Simulation summary

r2SCAN+rVV10 gives SbSe2Y3 (Immm) a mean net atomic charge of Y from Bader analysis of 1.71 e, a mean net atomic charge of Sb from Bader analysis of -1.89 e and a mean net atomic charge of Se from Bader analysis of -1.62 e.
r2SCAN+rVV10 gives Rb2TiTeSe2 (Cmcm) a calculated band gap of 1.0 eV.
r2SCAN+rVV10 predicts that Cr2IrTe6 (C2/m) has a magnetization M of 0.0 Bohr magnetons per atom.
r2SCAN gives AgInPdSr (R3m) a Pd NQCC (absolute value) of 140 MHz, a frequency of the uppermost Pd NQR line of 42.1 MHz, a zz component of the Ag electric-field-gradient tensor in its principal axis system of 12.5 ×10²¹ V/m², an EFG asymmetry (Ag) of 0.00, a zz component of the In electric-field-gradient tensor in its principal axis system of 19.4 ×10²¹ V/m² and an EFG asymmetry (In) of 0.00.
r2SCAN gives CaNpO6Pd (P-31c) a calculated band gap of 1.5 eV.
r2SCAN gives NiPdY (Imma) an ε″ (interband, 0.5 eV) of 62, an ε″ (interband, 0.75 eV) of 66, an ε″ (interband, 1 eV) of 46, an ε″ (interband, 1.25 eV) of 31, an ε″ (interband, 1.5 eV) of 32 and an ε″ (interband, 2 eV) of 27.
r2SCAN+rVV10 predicts that C18H11ClN3O4Re (P-1) has a ⟨V_Bader⟩(Re) of 13.8 Å^3, a ⟨V_Bader⟩(C) of 10.1 Å^3, a ⟨V_Bader⟩(O) of 18.6 Å^3, a ⟨V_Bader⟩(N) of 13.5 Å^3, a ⟨V_Bader⟩(H) of 5.7 Å^3 and a ⟨V_Bader⟩(Cl) of 29.9 Å^3.
r2SCAN predicts that calcium orthoborate (Pnnm) has a K0 of 102 GPa.